DFT (r2SCAN) gives Sr3ZnON2 (#123) a vibrational free energy at 50 K of 44 meV atom⁻¹, a vibrational free energy at 100 K of 41 meV atom⁻¹, a vibrational free energy at 200 K of 26 meV atom⁻¹, a vibrational free energy at 298 K of 2 meV atom⁻¹, a vibrational free energy at 600 K of -114 meV atom⁻¹ and a vibrational free energy at 1000 K of -326 meV atom⁻¹.